## ordered Ti3In0.75Ga0.25 in P4/mmm
r2SCAN meta-GGA results
Ti–Ga nearest-neighbor distance: 2.86 Å
nearest-neighbour spacing d(Ti–Ti): 2.86 Å
Ti–In nearest-neighbor distance: 2.96 Å

## CrTl3Rb3Br8 in C2/m
r²SCAN+U+rVV10 results
Cr–Br nearest-neighbor distance: 2.60 Å
Tl–Br nearest-neighbor distance: 3.28 Å
Rb–Br nearest-neighbor distance: 3.34 Å

## Li3Pa3USe8 in R-3m
r2SCAN meta-GGA results
Li–Se nearest-neighbor distance: 2.85 Å
Pa–Se nearest-neighbor distance: 2.90 Å
U–Se nearest-neighbor distance: 2.91 Å

## AlNd3S6 in Cmc21
r²SCAN+rVV10 results
Al–S nearest-neighbor distance: 2.25 Å
Nd–S nearest-neighbor distance: 2.75 Å

## In5AgMg4 in P4/mmm
r2SCAN meta-GGA results
Ag–In nearest-neighbor distance: 3.03 Å
Mg–In nearest-neighbor distance: 3.16 Å

## VNa2Cl4 in Cmmm
r²SCAN+U results
V–Cl nearest-neighbor distance: 2.51 Å
Na–Cl nearest-neighbor distance: 2.76 Å

## V9NiO15 in P-1
r²SCAN+U results
V–O nearest-neighbor distance: 1.89 Å
Ni–O nearest-neighbor distance: 2.01 Å

## ZnIrCoFe in F-43m
r2SCAN meta-GGA results
Co–Zn nearest-neighbor distance: 2.54 Å
Fe–Co nearest-neighbor distance: 2.54 Å
Fe–Ir nearest-neighbor distance: 2.54 Å

## Ru6V5As in Immm
r2SCAN meta-GGA results
V–Ru nearest-neighbor distance: 2.49 Å
Ru–As nearest-neighbor distance: 2.51 Å

## ZnUSbO6 in P-31c
r²SCAN+U results
Sb–O nearest-neighbor distance: 1.99 Å
Zn–O nearest-neighbor distance: 2.10 Å
U–O nearest-neighbor distance: 2.18 Å

## Zr2CuTe4 in Fd-3m
r²SCAN+rVV10 results
Cu–Te nearest-neighbor distance: 2.52 Å
Zr–Te nearest-neighbor distance: 2.91 Å

## Ga5Mg4 in C2/m
r2SCAN meta-GGA results
nearest-neighbour spacing d(Ga–Ga): 2.53 Å
Mg–Ga nearest-neighbor distance: 2.74 Å

## Cu2RbFrPo2 in Cm
r²SCAN+rVV10 results
nearest-neighbour spacing d(Cu–Cu): 2.52 Å
Cu–Po nearest-neighbor distance: 2.68 Å
Rb–Cu nearest-neighbor distance: 3.34 Å
Fr–Cu nearest-neighbor distance: 3.38 Å

## In3AuBa3Ge2 in P-62m
r2SCAN meta-GGA results
In–Ge nearest-neighbor distance: 3.07 Å
Au–In nearest-neighbor distance: 3.09 Å
Ba–Au nearest-neighbor distance: 3.30 Å

## Bi3PbIn4 in I4/mcm
r²SCAN+rVV10 results
Pb–Bi nearest-neighbor distance: 3.22 Å
nearest-neighbour spacing d(In–In): 3.29 Å

## V3SeI7 in P1
r²SCAN+U+rVV10 results
V–Se nearest-neighbor distance: 2.44 Å
V–I nearest-neighbor distance: 2.73 Å

## Al2ZnAg in C2/m
r2SCAN meta-GGA results
Ag–Al nearest-neighbor distance: 2.73 Å
Zn–Al nearest-neighbor distance: 2.73 Å

## PuPbCl6 in R-3
r²SCAN+U results
Pu–Cl nearest-neighbor distance: 2.61 Å
Pb–Cl nearest-neighbor distance: 2.90 Å

## PdCoBaSb2 in P4/nmm
r2SCAN meta-GGA results
Co–Sb nearest-neighbor distance: 2.68 Å
Pd–Sb nearest-neighbor distance: 2.71 Å
Ba–Co nearest-neighbor distance: 3.54 Å

## K3Ce2ErS6 in C2/m
r²SCAN+rVV10 results
Er–S nearest-neighbor distance: 2.75 Å
Ce–S nearest-neighbor distance: 2.86 Å
K–S nearest-neighbor distance: 3.17 Å

## BiAgNaCl6 in C2/c
r²SCAN+rVV10 results
Ag–Cl nearest-neighbor distance: 2.44 Å
Bi–Cl nearest-neighbor distance: 2.65 Å
Na–Cl nearest-neighbor distance: 2.73 Å

## K2CsOCl in P4/mmm
r²SCAN+rVV10 results
K–O nearest-neighbor distance: 2.57 Å
Cs–O nearest-neighbor distance: 2.85 Å
Cs–Cl nearest-neighbor distance: 3.63 Å

## ZnPt9Y2 in P4/mmm
r2SCAN meta-GGA results
nearest-neighbour spacing d(Pt–Pt): 2.73 Å
Pt–Zn nearest-neighbor distance: 2.73 Å
Y–Pt nearest-neighbor distance: 2.87 Å

## wadeite-type SnK2Si3O9
r2SCAN meta-GGA results
Si–O nearest-neighbor distance: 1.60 Å
Sn–O nearest-neighbor distance: 2.04 Å
K–O nearest-neighbor distance: 2.78 Å